Relaxed structures from a DFT study of interstitial H near the interface of amorphous SiO2 on β-Ga2O3(010)

They can include metastable forms and reference structures, such as a clean host or a free molecule. Learned potentials proposed many of the starting structures, and made any amorphous part.

A periodic cell (Ga64HO176Si40, net moment 1 μB), relaxed in r2SCAN:
281
Lattice="12.2476 0 0 -2.7362 11.2917 0 0 0 24.9266" pbc="T T T"
O 1.194 3.117 0.203
O 8.762 5.142 0.324
O 9.956 2.713 0.462
Ga 6.754 5.108 0.468
Ga 9.812 6.734 0.489
O 7.69 10.503 0.533
Ga 0.124 4.521 0.646
O 5.219 4.105 0.711
Ga 4.144 0.871 0.778
O 6.124 1.373 0.831
O 4.744 7.111 0.806
O 8.415 8.052 0.77
O 3.968 9.69 0.761
Ga 2.789 6.33 0.928
O 2.226 0.677 1.012
O 0.901 6.088 1.039
O 0.586 8.878 1.009
Ga 5.595 10.347 1.007
Ga -2.145 11.201 0.999
O -1.546 6.846 2.09
O -0.778 4.09 2.241
O 6.853 5.792 2.233
Ga 0.413 7.482 2.212
Ga 2.891 9.485 2.189
O -2.212 9.777 2.188
O -0.007 1.168 2.303
O 3.78 2.142 2.334
Ga 4.388 3.867 2.339
Ga 7.095 1.501 2.433
O 7.817 3.201 2.381
Ga 9.723 3.368 2.428
O 3.139 5.166 2.418
Ga 5.678 7.215 2.39
O 2.443 7.668 2.427
O 6.359 8.953 2.361
O 1.829 10.97 2.365
O 8.383 0.189 2.513
Ga 1.862 1.791 2.453
Ga 8.289 9.078 2.489
Ga 9.856 6.554 3.721
Ga -1.071 9.937 3.711
Ga 11.236 0.884 3.792
O 1.536 2.98 3.844
Ga 0.276 4.318 3.765
Ga 7.232 4.545 3.767
O 9.219 4.806 3.758
O 0.066 8.52 3.791
O 3.954 9.633 3.813
O 2.285 0.407 3.879
Ga 4.305 0.655 3.921
O 6.111 1.304 3.949
O 9.989 2.222 3.865
O 5.401 3.979 3.868
O 0.87 6.054 3.891
Ga 2.87 6.355 3.909
O 4.745 6.927 3.915
O 8.564 7.864 3.857
Ga 5.781 10.2 3.944
O 7.842 10.429 3.88
O -0.039 1.09 5.349
O -0.703 4.028 5.302
O 7.009 5.69 5.338
O -1.465 6.728 5.302
Ga 0.379 7.335 5.347
Ga 2.985 9.378 5.346
O -2.05 9.7 5.293
Ga 1.789 1.707 5.35
O 3.768 1.977 5.376
O 7.742 3.185 5.356
Ga 9.715 3.429 5.37
Ga 4.385 3.751 5.419
O 3.158 5.117 5.402
Ga 5.776 7.045 5.431
O 2.369 7.619 5.398
O 6.343 8.836 5.377
Ga 8.353 9.095 5.382
O 1.734 10.724 5.417
O 8.341 0.058 5.456
Ga 7.135 1.436 5.462
O 9.956 2.177 6.825
O 1.56 2.873 6.837
Ga 0.329 4.229 6.808
O 9.223 4.711 6.822
Ga 9.775 6.488 6.831
O 8.568 7.873 6.834
Ga -1.052 9.857 6.844
O 2.292 0.344 6.893
Ga 11.202 0.847 6.866
O 6.082 1.18 6.946
Ga 7.218 4.479 6.862
O 0.901 5.985 6.891
Ga 2.919 6.255 6.938
O 0.13 8.465 6.9
O 3.958 9.549 6.911
Ga 5.809 10.113 6.916
O 7.842 10.385 6.881
Ga 4.266 0.597 6.951
O 5.372 3.901 6.97
O 4.783 6.842 6.959
Ga 1.79 1.663 8.303
O 7.733 3.07 8.334
Ga 9.74 3.313 8.326
O -0.676 3.932 8.309
Ga 8.337 9.062 8.341
O 8.316 0.032 8.423
O -0.016 0.978 8.389
O 3.143 5.057 8.448
O 7.102 5.665 8.385
O -1.492 6.62 8.389
Ga 0.355 7.222 8.424
O 2.349 7.566 8.412
O 6.329 8.806 8.397
Ga 2.949 9.329 8.444
O -2.059 9.614 8.376
Ga 7.049 1.354 8.497
O 3.763 1.953 8.476
Ga 5.826 6.99 8.495
O 1.714 10.695 8.501
Ga 4.434 3.749 8.605
O 10.08 2.077 9.835
O 1.449 2.751 9.815
Ga 0.282 4.159 9.838
O 9.322 4.55 9.755
O 8.518 7.783 9.76
Ga 11.263 0.729 9.941
Ga 7.36 4.35 9.879
O 0.89 5.88 9.923
Ga 2.889 6.277 9.948
Ga 9.721 6.374 9.893
Ga -1.083 9.686 9.935
Ga 5.796 10.125 9.862
O 7.818 10.339 9.877
O 2.26 0.171 9.97
Ga 4.204 0.622 10.018
O 6.018 1.175 10.021
O 4.783 6.877 9.986
O -0.067 8.205 10.019
O 3.943 9.594 9.965
O 5.513 4.096 10.075
O 7.856 3.088 11.239
Ga 1.761 1.62 11.269
Ga 9.729 3.182 11.305
O 3.477 5.059 11.336
O 2.383 7.541 11.311
Ga 8.125 8.742 11.299
O 3.604 1.844 11.418
O -0.643 3.798 11.424
Ga 5.302 5.745 11.359
O 7.234 5.707 11.389
O 9.91 9.561 11.387
O 8.17 0.113 11.49
O 6.297 9.135 11.504
O 0.053 0.808 11.598
Ga 6.99 1.541 11.567
Ga 0.588 7.14 11.639
Ga 3.07 9.191 11.565
O 9.857 6.149 11.701
O 1.613 10.384 11.775
Ga 3.459 3.499 12.163
O 1.65 3.143 12.546
Si 8.416 6.232 12.477
Si -2.25 10.75 12.489
Si 5.559 10.159 12.578
O -0.026 8.49 12.717
Si 0.305 4.115 12.773
O 0.603 5.666 12.764
O 8.137 7.765 12.833
O 9.819 2.294 12.894
O -0.705 11.06 12.862
O 5.905 1.53 12.989
O 4.141 9.559 12.975
Si 0.554 9.947 12.97
O 5.083 6.28 13.113
O 4.608 3.759 13.703
O 9.041 10.42 13.702
O 8.499 5.289 13.781
O 6.437 10.624 13.828
O -0.381 3.457 14.074
Si 5.734 2.542 14.185
Si 10.533 2.552 14.301
Si 4.55 5.4 14.311
O 1.084 10.007 14.5
O 7.092 3.264 14.573
Si 7.796 10.865 14.658
O 3.009 5.545 14.817
O 10.809 1.117 15.021
Si 8.296 4.251 14.994
O 9.604 3.393 15.314
O 5.065 1.829 15.446
O 5.54 5.44 15.558
O 1.314 7.525 15.614
Si 1.279 9.148 15.858
O 7.716 9.933 15.957
Si 2.35 6.35 16.08
O 7.941 4.984 16.381
O 7.063 7.416 16.387
O 2.695 9.579 16.505
Si 6.643 5.896 16.647
O 5.216 9.265 16.618
O 3.622 7.122 16.745
Si 6.78 8.936 16.809
Si 4.634 2.036 16.973
O 0.168 9.538 16.974
O 3.111 1.521 17.081
O 1.653 5.299 17.13
Si 3.839 8.674 17.186
O 4.714 3.597 17.41
O 5.581 1.204 17.988
O 6.121 5.632 18.162
O 0.825 1.928 18.332
O 10.543 2.169 18.379
O 7.06 9.063 18.379
Si 2.343 1.433 18.498
O 7.984 2.043 18.507
O 8.81 10.998 18.458
Si 0.009 9.723 18.579
Si 5.285 4.372 18.731
Si 1.102 5.511 18.666
O -0.509 5.402 18.762
O 3.724 8.65 18.806
Si 11.748 1.248 18.921
O 1.589 7.013 18.971
O -1.128 8.679 19.03
O -0.456 11.205 18.989
Si 6.532 1.775 19.172
Si 9.275 2.696 19.223
O 9.398 4.3 19.352
O 1.362 9.505 19.439
Si 7.893 9.995 19.365
O 3.116 2.372 19.557
O 6.085 3.276 19.619
Si 2.372 8.256 19.622
O 4.109 4.858 19.717
O 1.621 4.492 19.828
Si 10.566 5.289 19.876
O 9.85 6.701 20.122
Si 3.009 3.809 20.311
Si 10.181 8.262 20.26
O 8.795 9.052 20.288
O 6.932 10.846 20.347
O 6.478 0.756 20.414
O 11.675 1.195 20.558
O 9.272 2.12 20.739
O 2.667 7.869 21.144
Si 10.184 0.858 21.192
O -1.012 4.855 21.305
O -1.347 8.621 21.66
Si 5.795 0.428 21.849
O 4.299 1.034 21.874
O 3.256 3.49 21.884
O 3.245 10.153 22.163
Si 2.905 8.62 22.553
O 10.093 0.602 22.737
Si 3.499 2.118 22.791
O -0.173 2.894 22.837
Si 11.104 4.182 22.751
O 9.53 3.742 22.932
O 6.607 1.253 22.976
O 2.014 1.516 23.061
O 4.153 7.802 23.22
Si -1.817 8.735 23.189
O 8.881 9.306 23.357
O 1.564 8.501 23.453
Si 0.802 2.137 23.89
O 10.427 7.291 23.857
O 6.364 6.217 23.977
O -0.831 9.753 23.966
O 4.174 2.371 24.24
O -0.934 4.955 24.16
Si 5.341 7.44 24.231
O 6.292 8.814 24.256
Si 7.07 1.563 24.446
O 7.514 3.166 24.442
O 1.538 10.882 24.423
O -0.11 0.884 24.489
Ga 10.238 0.947 24.477
Si 9.052 3.729 24.455
Si 0.744 9.504 24.473
Si 7.856 9.107 24.563
O 8.378 0.644 24.801
H 4.811 3.445 24.917

A periodic cell (Ga64HO176Si40, charge -1), relaxed in r2SCAN:
281
Lattice="12.2476 0 0 -2.7362 11.2917 0 0 0 24.9266" pbc="T T T"
O 1.094 3.001 0.23
O 9.985 2.618 0.374
Ga 0.173 4.561 0.534
O 7.51 10.411 0.463
Ga 6.072 4.734 0.572
Ga 4.136 0.923 0.718
O 9.181 4.981 0.68
Ga 9.774 6.733 0.698
O 6.115 1.439 0.843
O 3.982 9.679 0.753
O 4.668 7.09 0.851
O 8.41 8.045 0.877
O 2.237 0.65 1.006
Ga 2.808 6.289 1.018
Ga 5.577 10.387 1.014
Ga -2.115 11.166 1.034
O 0.942 6.101 1.071
O 0.652 8.877 1.064
Ga 4.516 3.869 2.162
O -0.75 4.152 2.154
O 6.88 5.808 2.197
O -1.494 6.932 2.233
Ga 2.879 9.497 2.171
O -2.222 9.768 2.228
O 0.002 1.163 2.283
O 3.774 2.178 2.306
Ga 0.441 7.479 2.274
O 1.851 11.002 2.339
Ga 7.099 1.536 2.443
Ga 1.857 1.861 2.369
O 7.824 3.218 2.409
Ga 9.711 3.531 2.352
O 3.177 5.118 2.443
Ga 5.708 7.202 2.381
O 2.475 7.66 2.445
O 6.34 8.957 2.407
O 8.375 0.212 2.518
Ga 8.262 9.094 2.538
Ga 0.266 4.355 3.701
Ga 7.205 4.612 3.709
Ga -1.056 9.965 3.735
Ga 11.212 0.942 3.752
O 10.016 2.321 3.79
O 1.507 3.003 3.8
O 5.403 3.986 3.839
O 9.219 4.862 3.786
Ga 9.858 6.602 3.813
O 0.121 8.577 3.841
O 3.941 9.652 3.811
O 2.284 0.439 3.858
Ga 4.293 0.692 3.876
O 0.884 6.084 3.9
Ga 2.907 6.336 3.916
O 4.756 6.945 3.918
O 8.551 7.896 3.919
Ga 5.764 10.213 3.941
O 7.83 10.473 3.891
O 6.106 1.32 3.951
O -0.051 1.118 5.317
Ga 1.776 1.743 5.291
Ga 9.71 3.471 5.318
O -0.704 4.084 5.26
O 7.012 5.719 5.333
Ga 2.974 9.404 5.338
O -2.045 9.726 5.315
O 3.758 2 5.365
O 7.751 3.207 5.369
Ga 4.398 3.768 5.366
O 3.159 5.128 5.415
O -1.442 6.781 5.369
Ga 5.78 7.072 5.428
Ga 0.406 7.374 5.37
O 2.387 7.634 5.418
O 6.337 8.868 5.402
Ga 8.351 9.141 5.407
O 1.724 10.75 5.395
O 8.337 0.085 5.454
Ga 7.134 1.468 5.453
Ga 11.202 0.881 6.837
O 9.967 2.217 6.793
O 1.542 2.903 6.795
Ga 0.32 4.268 6.767
Ga 7.22 4.5 6.832
O 9.229 4.743 6.826
O 2.287 0.375 6.889
Ga 4.257 0.63 6.903
O 6.076 1.206 6.938
O 5.371 3.925 6.945
O 0.907 6.016 6.905
Ga 2.927 6.284 6.934
Ga 9.772 6.52 6.871
O 8.565 7.904 6.86
O 0.152 8.505 6.934
O 3.948 9.579 6.911
Ga -1.043 9.885 6.86
Ga 5.8 10.137 6.909
O 7.841 10.418 6.896
O 4.788 6.869 6.962
Ga 1.775 1.71 8.255
O 7.738 3.089 8.329
Ga 9.743 3.348 8.294
O -0.67 3.962 8.286
O 8.312 0.051 8.425
O -0.017 1.001 8.369
O 3.144 5.088 8.449
O 7.101 5.679 8.377
O -1.486 6.649 8.422
Ga 0.365 7.248 8.437
O 2.355 7.594 8.43
O 6.326 8.831 8.41
Ga 8.338 9.092 8.355
Ga 2.94 9.362 8.442
O -2.054 9.636 8.393
Ga 7.05 1.377 8.48
O 3.752 1.996 8.457
Ga 5.833 7.012 8.492
O 1.711 10.735 8.479
Ga 4.443 3.787 8.572
O 10.085 2.1 9.815
O 1.446 2.768 9.794
Ga 0.283 4.181 9.816
O 9.327 4.568 9.752
O 8.514 7.8 9.771
Ga 4.194 0.692 9.948
Ga 11.267 0.751 9.922
Ga 7.36 4.362 9.858
O 0.894 5.899 9.931
Ga 2.894 6.306 9.947
Ga 9.718 6.391 9.911
Ga -1.072 9.703 9.946
Ga 5.785 10.138 9.86
O 7.818 10.361 9.887
O 2.27 0.183 9.978
O 6.015 1.202 10.005
O 4.79 6.9 9.986
O -0.048 8.229 10.042
O 3.926 9.619 9.975
O 5.51 4.114 10.061
Ga 1.765 1.631 11.242
O 7.851 3.104 11.23
Ga 9.727 3.201 11.283
O 3.482 5.081 11.339
Ga 5.308 5.756 11.346
O 2.39 7.547 11.331
Ga 8.123 8.765 11.304
O 3.61 1.857 11.399
O -0.638 3.81 11.408
O 7.236 5.721 11.378
O 9.913 9.573 11.394
O 8.16 0.129 11.49
O 6.295 9.155 11.506
O 0.06 0.822 11.59
Ga 6.983 1.558 11.552
Ga 3.054 9.209 11.577
O 9.852 6.151 11.717
Ga 0.593 7.152 11.651
O 1.604 10.368 11.844
Ga 3.463 3.509 12.137
O 1.656 3.15 12.527
Si 8.403 6.245 12.476
Si -2.253 10.767 12.489
Si 5.55 10.175 12.576
Si 0.31 4.119 12.757
O 0.606 5.668 12.767
O 8.131 7.778 12.834
O -0.041 8.472 12.757
O 9.816 2.317 12.88
O -0.715 11.054 12.892
O 5.911 1.532 12.986
O 4.143 9.563 12.983
Si 0.537 9.931 13.013
O 5.109 6.278 13.111
O 4.609 3.755 13.687
O 9.018 10.438 13.69
O 8.467 5.301 13.781
O 6.418 10.646 13.833
O -0.374 3.454 14.059
Si 5.732 2.541 14.183
Si 10.53 2.567 14.287
Si 4.555 5.392 14.292
O 7.093 3.254 14.584
O 1.039 9.997 14.556
Si 7.781 10.88 14.654
O 3.015 5.556 14.792
O 10.793 1.132 15.017
Si 8.288 4.259 14.992
O 9.61 3.418 15.301
O 5.055 1.831 15.442
O 5.526 5.395 15.553
O 1.318 7.512 15.632
Si 1.257 9.129 15.901
O 7.704 9.942 15.952
Si 2.377 6.351 16.07
O 6.997 7.416 16.322
O 7.933 4.997 16.378
O 2.675 9.571 16.545
Si 6.619 5.892 16.631
O 3.651 7.135 16.719
O 5.216 9.308 16.676
Si 6.777 8.931 16.802
Si 4.632 2.018 16.976
O 0.141 9.474 17.026
O 3.118 1.478 17.089
O 1.708 5.286 17.12
Si 3.84 8.678 17.208
O 4.702 3.578 17.418
O 5.586 1.187 17.983
O 6.101 5.631 18.147
O 0.84 1.874 18.355
O 10.555 2.01 18.381
O 7.135 8.974 18.359
Si 2.363 1.394 18.515
O 8.003 1.922 18.533
O 8.91 10.88 18.484
Si 1.129 5.483 18.646
Si 0.004 9.677 18.633
Si 5.295 4.354 18.729
O -0.483 5.353 18.687
O 3.731 8.613 18.825
Si 11.788 1.141 18.941
O 1.596 6.987 18.982
O -0.441 11.171 19.021
O -1.106 8.631 19.134
Si 6.533 1.738 19.18
Si 9.302 2.588 19.216
O 9.423 4.197 19.237
Si 7.949 9.898 19.373
O 1.38 9.484 19.456
O 3.144 2.345 19.555
O 6.141 3.268 19.581
Si 2.378 8.229 19.644
O 4.136 4.82 19.744
O 1.645 4.462 19.803
Si 10.59 5.172 19.796
O 9.878 6.578 20.1
Si 3.02 3.775 20.322
Si 10.186 8.136 20.326
O 8.8 8.939 20.331
O 6.961 10.79 20.288
O 6.433 0.75 20.438
O 11.708 1.096 20.575
O 9.326 2.076 20.76
Si 10.204 0.774 21.19
O -0.98 4.614 21.162
O 2.658 7.866 21.168
O -1.376 8.399 21.758
Si 5.751 0.44 21.886
O 4.244 1.013 21.885
O 3.211 3.463 21.895
O 3.232 10.165 22.194
Si 2.93 8.617 22.579
O 10.046 0.434 22.711
Si 11.179 4.146 22.697
Si 3.443 2.088 22.83
O -0.403 2.672 22.901
O 6.556 1.327 22.977
O 1.931 1.504 23.022
O 9.576 4.03 23.059
O 4.19 7.808 23.186
Si -1.809 8.585 23.296
O 8.905 9.191 23.435
O 1.615 8.454 23.511
H 2.586 5.391 23.711
O -0.359 5.051 23.797
Si 0.709 2.027 23.903
O 10.421 7.177 24.039
O -0.799 9.639 23.991
O 6.165 5.884 24.07
Si 5.263 7.22 24.228
O 6.354 8.476 24.189
O 4.109 2.319 24.261
Ga 10.201 0.891 24.43
Si 7.044 1.626 24.448
O 3.268 5.503 24.378
O 1.546 10.853 24.429
O -0.137 0.717 24.492
O 7.5 3.243 24.493
Si 9.065 3.76 24.547
Si 0.777 9.468 24.508
Si 7.811 8.982 24.582
O 8.321 0.667 24.768

A periodic cell (Ga64HO176Si40, charge -1), relaxed in r2SCAN:
281
Lattice="12.2476 0 0 -2.7362 11.2917 0 0 0 24.9266" pbc="T T T"
H 4.968 3.469 0.013
O 1.178 3.126 0.306
O 8.682 5.107 0.286
Ga 2.796 5.732 0.353
Ga 9.855 6.655 0.418
O 9.933 2.704 0.478
Ga 6.736 5.297 0.484
O 7.913 10.518 0.566
Ga 0.093 4.542 0.737
O 8.452 8.022 0.746
Ga 4.138 0.854 0.769
O 6.148 1.3 0.818
O 5.39 4.065 0.75
O 4.767 7.15 0.799
O 3.897 9.684 0.764
O 2.2 0.649 1.001
O 0.627 8.884 1.007
Ga 5.535 10.283 1.03
Ga -2.204 11.194 0.993
O 0.96 6.065 1.058
O -1.542 6.786 2.032
Ga 0.534 7.468 2.198
Ga 2.853 9.463 2.212
O -2.203 9.773 2.204
O -0.024 1.171 2.302
O 3.781 2.143 2.301
Ga 4.409 3.87 2.325
O -0.802 4.057 2.296
O 3.166 5.152 2.349
O 6.853 5.864 2.27
O 6.37 8.969 2.348
Ga 7.092 1.492 2.424
Ga 1.855 1.799 2.413
O 7.812 3.192 2.393
Ga 9.703 3.344 2.45
Ga 5.608 7.249 2.397
O 1.815 10.974 2.359
O 8.392 0.184 2.5
Ga 8.31 9.055 2.472
O 2.376 7.76 2.651
Ga 9.889 6.547 3.679
Ga -1.071 9.924 3.707
Ga 11.236 0.872 3.796
O 1.536 2.956 3.84
Ga 0.277 4.292 3.797
Ga 7.232 4.568 3.753
O 9.211 4.8 3.769
Ga 2.864 6.327 3.815
O -0.007 8.463 3.787
O 3.988 9.663 3.824
O 2.284 0.399 3.875
Ga 4.3 0.647 3.911
O 6.11 1.295 3.943
O 9.972 2.197 3.886
O 5.42 3.967 3.866
O 0.877 6.009 3.925
O 4.732 6.933 3.936
O 8.589 7.855 3.852
Ga 5.803 10.218 3.947
O 7.847 10.417 3.888
Ga 1.791 1.693 5.332
O -0.712 3.995 5.326
O 7.01 5.687 5.347
O -1.464 6.693 5.292
Ga 0.384 7.322 5.329
Ga 2.994 9.342 5.326
O -2.053 9.704 5.301
O -0.04 1.083 5.355
O 3.774 1.965 5.376
O 7.74 3.175 5.375
Ga 9.704 3.415 5.378
Ga 4.385 3.748 5.402
O 3.161 5.108 5.377
Ga 5.775 7.041 5.432
O 6.356 8.829 5.385
Ga 8.363 9.079 5.371
O 1.739 10.701 5.404
O 8.363 0.068 5.467
Ga 7.135 1.427 5.452
O 2.362 7.601 5.455
O 9.951 2.163 6.84
O 1.562 2.861 6.831
Ga 0.329 4.216 6.818
O 9.22 4.698 6.839
Ga 9.78 6.473 6.816
O 8.577 7.862 6.835
Ga -1.054 9.846 6.843
O 2.296 0.333 6.897
Ga 4.269 0.579 6.924
Ga 11.2 0.837 6.867
O 6.081 1.169 6.941
Ga 7.214 4.469 6.855
O 0.893 5.966 6.913
Ga 2.91 6.259 6.898
O 0.112 8.446 6.902
O 3.964 9.547 6.905
Ga 5.813 10.104 6.908
O 7.846 10.375 6.894
O 5.369 3.891 6.966
O 4.784 6.836 6.961
Ga 1.79 1.658 8.29
O 7.728 3.06 8.347
Ga 9.736 3.307 8.327
O -0.676 3.915 8.322
Ga 8.342 9.051 8.334
O 8.319 0.022 8.426
O -0.014 0.972 8.395
O 3.14 5.062 8.434
O 7.097 5.652 8.391
O -1.497 6.605 8.389
Ga 0.351 7.212 8.414
O 2.341 7.566 8.424
O 6.334 8.796 8.405
Ga 2.95 9.322 8.431
O -2.058 9.611 8.384
Ga 7.051 1.342 8.486
O 3.762 1.952 8.478
Ga 5.825 6.982 8.489
O 1.716 10.692 8.492
Ga 4.428 3.753 8.592
O 10.076 2.068 9.845
O 1.457 2.742 9.815
Ga 0.289 4.151 9.841
O 9.319 4.54 9.764
O 8.521 7.776 9.763
Ga 11.263 0.724 9.943
Ga 7.349 4.339 9.875
O 0.889 5.872 9.934
Ga 2.886 6.283 9.927
Ga 9.72 6.365 9.891
Ga -1.08 9.677 9.938
Ga 5.794 10.11 9.855
O 7.82 10.331 9.892
O 2.267 0.159 9.98
Ga 4.203 0.637 9.985
O 6.02 1.17 10.016
O 4.78 6.88 9.98
O -0.075 8.189 10.024
O 3.939 9.592 9.963
O 5.5 4.091 10.077
O 7.847 3.091 11.25
Ga 1.769 1.61 11.265
Ga 9.724 3.189 11.3
O 3.468 5.062 11.329
O 2.387 7.532 11.315
Ga 8.123 8.747 11.29
O 3.612 1.835 11.419
O -0.636 3.789 11.428
Ga 5.29 5.748 11.35
O 7.22 5.705 11.392
O 9.915 9.554 11.397
O 8.169 0.111 11.492
O 6.29 9.128 11.504
O 0.061 0.802 11.605
Ga 6.989 1.537 11.558
Ga 0.593 7.128 11.633
Ga 3.068 9.185 11.561
O 9.845 6.132 11.704
O 1.614 10.367 11.791
Ga 3.466 3.498 12.142
O 1.66 3.137 12.546
Si 8.402 6.232 12.473
Si -2.246 10.744 12.495
Si 5.555 10.155 12.574
O -0.025 8.469 12.727
Si 0.314 4.107 12.772
O 0.606 5.659 12.773
O 8.136 7.768 12.827
O 9.813 2.308 12.896
O -0.702 11.043 12.879
O 5.912 1.536 12.99
O 4.139 9.557 12.976
Si 0.555 9.927 12.976
O 5.058 6.303 13.101
O 4.623 3.778 13.689
O 9.042 10.424 13.711
O 8.473 5.296 13.786
O 6.436 10.62 13.825
O -0.371 3.449 14.075
Si 5.731 2.553 14.179
Si 10.532 2.561 14.298
Si 4.55 5.416 14.303
O 1.089 9.989 14.508
O 7.089 3.257 14.602
Si 7.791 10.872 14.655
O 3.014 5.536 14.834
O 10.797 1.124 15.021
Si 8.293 4.256 14.998
O 9.611 3.411 15.312
O 5.031 1.848 15.429
O 5.561 5.486 15.536
O 1.31 7.513 15.634
Si 1.284 9.138 15.867
O 7.706 9.955 15.966
Si 2.342 6.333 16.097
O 7.943 4.99 16.388
O 7.108 7.436 16.412
O 2.702 9.561 16.514
Si 6.656 5.919 16.641
O 5.211 9.232 16.62
O 3.613 7.098 16.771
Si 6.782 8.951 16.823
Si 4.618 2.069 16.959
O 0.181 9.553 16.981
O 3.096 1.556 17.084
O 1.634 5.278 17.138
Si 3.836 8.651 17.205
O 4.705 3.634 17.384
O 5.582 1.245 17.963
O 6.114 5.663 18.149
O 0.825 1.951 18.361
O 10.54 2.22 18.405
O 7.036 9.117 18.392
Si 2.346 1.461 18.511
O 7.98 2.094 18.505
O 8.794 11.045 18.483
Si 0.016 9.739 18.585
Si 5.269 4.407 18.711
Si 1.088 5.508 18.677
O -0.52 5.4 18.797
O 3.716 8.638 18.824
O 1.569 7.02 18.941
Si 11.738 1.293 18.951
O -1.15 8.717 19.005
O -0.428 11.229 18.993
Si 6.522 1.813 19.158
Si 9.263 2.732 19.248
O 9.391 4.332 19.411
Si 7.878 10.036 19.384
O 1.354 9.492 19.461
O 3.125 2.407 19.557
O 6.066 3.313 19.601
Si 2.361 8.235 19.637
O 4.093 4.899 19.691
O 1.616 4.508 19.849
Si 10.562 5.325 19.926
O 9.84 6.741 20.111
Si 10.174 8.3 20.247
Si 3.017 3.842 20.321
O 8.783 9.079 20.283
O 6.461 0.791 20.389
O 6.929 10.877 20.382
O 11.66 1.247 20.586
O 9.239 2.137 20.752
O 2.648 7.781 21.144
Si 10.171 0.898 21.223
O -1.018 4.953 21.372
O -1.338 8.673 21.631
Si 5.757 0.412 21.807
O 4.298 1.092 21.856
O 3.296 3.537 21.883
O 3.114 10.117 21.998
Si 2.876 8.607 22.523
O 10.092 0.67 22.766
Si 3.529 2.17 22.808
Si 11.104 4.27 22.823
O -0.107 3.037 22.891
O 6.63 1.068 22.982
O 9.554 3.768 22.952
O 2.033 1.603 23.085
O 4.201 7.944 23.195
Si -1.837 8.729 23.158
O 8.861 9.303 23.313
O 1.548 8.489 23.434
O 10.353 7.255 23.749
Si 0.824 2.205 23.933
O 6.39 6.354 23.948
O -0.849 9.703 23.981
O 4.226 2.387 24.244
O 7.533 3.017 24.346
O -0.993 5.009 24.27
Si 5.333 7.545 24.26
Si 7.102 1.442 24.433
Si 8.996 3.677 24.449
O 6.3 8.94 24.364
O 1.504 10.888 24.381
O -0.093 0.945 24.466
Ga 10.264 0.942 24.523
Si 0.741 9.492 24.467
Si 7.909 9.124 24.585
O 8.421 0.536 24.814
